Calculated properties

Compound; Space group; Theory; Mean atomic volume [Å^3/atom]
TaNiPt2; I4/mmm; r2SCAN meta-GGA; 14
Li2CdO2; P-3m1; HSE06 hybrid DFT; 10